r²SCAN run on underdense amorphous InGaZnO4 of density 5.24 g/cm³, O atom (bonded to 2 In and 1 Ga; 3.87 Å from the defect) at interstitial H (charge -1; as H on metal; nearest metals In at 1.7 Å, Ga at 3.1 Å, Ga at 3.5 Å, Zn at 3.7 Å and Ga at 3.7 Å) (remark: such values missed their lab check; a learned potential made the glass; usually not the lowest form at this charge) finished: quadrupole coupling C_Q of ¹⁷O = 3.95 MHz, field-gradient asymmetry η = 0.69